Calculated properties

amorphous Ga-Zn mixed oxide with a molar Ga-to-Zn ratio of 2:1, Ga atom (bonded to 4 O; 3.34 Å from the defect) at an O vacancy holding one H (charge -1; as H on metal; the missing O was bonded to 2 Ga and 2 Zn; nearest metals Ga at 1.6 Å, Ga at 2.1 Å, Zn at 2.4 Å, Zn at 3.3 Å and Zn at 3.4 Å) by HSE06 on r²SCAN geometries (remark: such values missed their lab check; a learned potential made the glass; metals trap two of the electrons; includes a lasting rearrangement of the glass) -> ⁷¹Ga quadrupole coupling constant (C_Q) 12.7 MHz
amorphous In-Ga-Zn oxide (In:Ga:Zn = 2:1:1), Ga atom (bonded to 4 O; to 5 O without the defect; 2.27 Å from the defect) at an O vacancy (charge +2; the missing O was bonded to 1 In, 2 Ga and 1 Zn; nearest metals Ga at 2.1 Å, Ga at 2.3 Å, In at 2.7 Å, Ga at 3.0 Å and Zn at 3.0 Å) by DFT-r2SCAN (remark: such values missed their lab check; a learned potential made the glass; includes a lasting rearrangement of the glass) -> ⁷¹Ga quadrupole coupling constant (C_Q) 26.1 MHz, ηQ 0.23
amorphous Ga-Zn mixed oxide with a molar Ga-to-Zn ratio of 1:1, Ga atom (bonded to 4 O; 2.98 Å from the defect) at an O vacancy (charge +2; the missing O was bonded to 2 Ga and 1 Zn; nearest metals Zn at 1.8 Å, Ga at 2.0 Å, Ga at 2.4 Å, Ga at 3.0 Å and Zn at 3.2 Å) by HSE06 on r²SCAN geometries (remark: such values missed their lab check; a learned potential made the glass) -> ⁷¹Ga quadrupole coupling constant (C_Q) 17.5 MHz
Ga2O3 in the amorphous phase, Ga atom (bonded to 4 O; 3.96 Å from the defect) at an O vacancy (charge 0; the missing O was bonded to 4 Ga; nearest metals Ga at 1.2 Å, Ga at 1.7 Å, Ga at 2.2 Å, Ga at 2.5 Å and Ga at 3.5 Å) by LAK on r²SCAN geometries (remark: such values missed their lab check; a learned potential made the glass) -> ⁷¹Ga quadrupole coupling constant (C_Q) 11.1 MHz
amorphous indium gallium zinc oxide with an atomic ratio of In:Ga:Zn = 1:2:1, Ga atom (bonded to 4 O at 1.80 to 1.85 Å), undefected host, quenched structure no. 6 by r²SCAN with semicore states (remark: such values missed their lab check; a learned potential made the glass) -> ⁷¹Ga quadrupole coupling constant (C_Q) -9.7 MHz
non-crystalline InGaZnO4 formed by cooling at 270 kelvin per picosecond, Ga atom (bonded to 5 O; 3.55 Å from the defect) at interstitial H (charge +1; as a hydroxyl; nearest metals Ga at 2.4 Å, Zn at 2.5 Å, Ga at 3.2 Å, Ga at 3.3 Å and In at 3.4 Å) by LAK on r²SCAN geometries (remark: such values missed their lab check; a learned potential made the glass) -> ⁷¹Ga quadrupole coupling constant (C_Q) 11.5 MHz
amorphous In-Ga mixed oxide with a molar In-to-Ga ratio of 1:5, Ga atom (neighbours O at 1.84, 1.85, 1.86 and 1.88 Å; nearest metal Ga at 3.16 Å; 2.27 Å from the defect) at an O vacancy (charge +2; the missing O was bonded to 1 In and 2 Ga; nearest metals Ga at 1.9 Å, In at 2.2 Å, Ga at 2.3 Å, Ga at 3.2 Å and Ga at 3.3 Å) by HSE06 on r²SCAN geometries (remark: such values missed their lab check; a learned potential made the glass) -> ⁷¹Ga quadrupole coupling constant (C_Q) 20.9 MHz, ηQ 0.47
amorphous Ga-Zn mixed oxide with a molar Ga-to-Zn ratio of 5:1, Ga atom (bonded to 4 O; 3.63 Å from the defect) at interstitial H (charge -1; as H on metal; nearest metals Ga at 1.7 Å, Ga at 1.9 Å, Ga at 2.7 Å, Ga at 3.3 Å and Ga at 3.4 Å) by DFT-r2SCAN (remark: such values missed their lab check; a learned potential made the glass; usually not the lowest form at this charge) -> ⁷¹Ga quadrupole coupling constant (C_Q) -8.4 MHz, ηQ 0.62
amorphous indium gallium zinc oxide with an atomic ratio of In:Ga:Zn = 2:3:1, Ga atom (bonded to 4 O; 2.50 Å from the defect) at an O vacancy holding two H (charge +2; as one H on metal and a hydroxyl; the missing O was bonded to 1 In and 2 Ga; nearest metals Ga at 1.8 Å, In at 2.2 Å, Ga at 2.5 Å, Ga at 3.4 Å and Ga at 3.8 Å) by HSE06 on r²SCAN geometries (remark: such values missed their lab check; a learned potential made the glass) -> ⁷¹Ga quadrupole coupling constant (C_Q) 27.8 MHz
amorphous indium gallium zinc oxide with an atomic ratio of In:Ga:Zn = 1:4:1, Ga atom (bonded to 5 O at 1.88 to 2.02 Å), undefected host, quenched structure no. 7 by LAK on r²SCAN geometries (remark: such values missed their lab check; a learned potential made the glass; the sign means little, as η is near 1) -> ⁷¹Ga quadrupole coupling constant (C_Q) 7.9 MHz
amorphous indium gallium zinc oxide with an atomic ratio of In:Ga:Zn = 3:2:1, Ga atom (bonded to 4 O; to 5 O without the defect; 2.40 Å from the defect) at an O vacancy (charge +2; the missing O was bonded to 1 In and 2 Ga; nearest metals In at 2.2 Å, Ga at 2.4 Å, Ga at 3.2 Å, In at 3.7 Å and Ga at 3.8 Å) by LAK on r²SCAN geometries (remark: such values missed their lab check; a learned potential made the glass) -> ⁷¹Ga quadrupole coupling constant (C_Q) 22.4 MHz
amorphous indium gallium zinc oxide with an atomic ratio of In:Ga:Zn = 1:3:2, Ga atom (bonded to 4 O; 3.57 Å from the defect) at an O vacancy (charge 0; the missing O was bonded to 1 Ga and 3 Zn; nearest metals Zn at 1.2 Å, Ga at 1.4 Å, Zn at 3.0 Å, Zn at 3.2 Å and Ga at 3.2 Å) by DFT-r2SCAN (remark: such values missed their lab check; a learned potential made the glass; includes a lasting rearrangement of the glass) -> ⁷¹Ga quadrupole coupling constant (C_Q) 23.2 MHz, ηQ 0.69
amorphous In-Ga-Zn oxide (In:Ga:Zn = 1:1:2), Ga atom (bonded to 4 O; 3.81 Å from the defect) at an O vacancy holding two H (charge +2; as one H on metal and a hydroxyl; the missing O was bonded to 1 Ga and 2 Zn; nearest metals Ga at 1.9 Å, Zn at 2.0 Å, Zn at 2.5 Å, Ga at 3.3 Å and Zn at 3.4 Å) by LAK on r²SCAN geometries (remark: such values missed their lab check; a learned potential made the glass) -> ⁷¹Ga quadrupole coupling constant (C_Q) 10.0 MHz
amorphous In-Ga mixed oxide with a molar In-to-Ga ratio of 2:1, Ga atom (bonded to 5 O at 1.85 to 2.13 Å), undefected host, quenched structure no. 4 by r²SCAN with semicore states (remark: such values missed their lab check; a learned potential made the glass) -> ⁷¹Ga quadrupole coupling constant (C_Q) -14.9 MHz
amorphous In-Ga-Zn oxide (In:Ga:Zn = 2:1:3), Ga atom (bonded to 4 O at 1.83 to 1.88 Å), defect-free, quenched sample 3 by r²SCAN with semicore states (remark: such values missed their lab check; a learned potential made the glass) -> ⁷¹Ga quadrupole coupling constant (C_Q) 12.9 MHz
amorphous In-Ga mixed oxide with a molar In-to-Ga ratio of 1:1, Ga atom (bonded to 4 O; 3.56 Å from the defect) at an O vacancy with one H 3.2 Å away (charge -1; as H on metal; the missing O was bonded to 3 In and 1 Ga; the metals nearest to the vacant site are Ga at 1.7 Å, In at 1.8 Å, In at 2.5 Å, Ga at 3.6 Å and Ga at 3.7 Å) by HSE06 on r²SCAN geometries (remark: such values missed their lab check; a learned potential made the glass; metals trap two of the electrons, and in HSE06 such forms are almost never as stable as charge +1) -> ⁷¹Ga quadrupole coupling constant (C_Q) 10.8 MHz